Computed values

[rev-vdW-DF2] the reaction RhCl(PF3)2* + AlH3* → Rh(PF3)2* + AlH3Cl* on Rh(111): breaking Rh-Cl bond distance at the TS = 2.62 Å, chlorine-aluminum distance in the activated complex (bond being formed) = 2.91 Å, magnitude of the imaginary vibrational wavenumber at the saddle point, slab kept rigid = 56 cm^-1, net Bader charge of the adsorbate at the transition state = 0.41 e, zero-point vibrational energy correction to the forward reaction barrier = -0.01 eV